Calculated properties

[HSE06] ordered Ge0.5Si0.5O2 (Cmmm): computed bandgap energy = 5.26 eV
[HISS+SOC] O5 Ta2 (C2/m), +1% isotropic strain within the (100) plane: computed bandgap energy = 5.47 eV; vs experimental value: O5 Ta2 (phase not stated): band gap 4.0 eV (n-type)